Calculated properties

LDA gives a two-dimensional crystal of GeSe (remark: doubtful) an electron effective mass of 0.12 electron masses.
HSE06@PBE gives orthorhombic Al$_{3}$As$_{2}$GaPSb in Amm2 a theoretical smallest direct gap of 1.345 eV.
HSE06@PBE predicts that Ca2ZnO3 in Immm (+2.4% biaxial strain in the (001) plane) has a theoretical smallest direct gap of 4.012 eV.
HSE06 predicts that trigonal PtS$_{2}$Se$_{2}$Zr in P3m1 ([0001], [1$\bar{1}$00] shear strain component = +1.5%) has a theoretical band gap of 0.51 eV.